DFT results

r²SCAN+rVV10 run on Pd(OH)₂ (P3̄m1) finished: E_form = -0.7 eV atom⁻¹ [observed: Pd(OH)2 (phase not stated): formation enthalpy = -92.1 kcal/mol (298 K)]
DFT-PBE run on Rb₂NaYH₆ (Fm3̄m) finished: E_form = -0.3 eV atom⁻¹
DFT-r2SCAN run on Ba2TiGeO6 (Fm-3m) finished: E_form = -2.9 eV atom⁻¹
DFT-r2SCAN run on ordered In₀.₅Al₀.₅Se (P6̄m2) finished: E_form = -0.7 eV atom⁻¹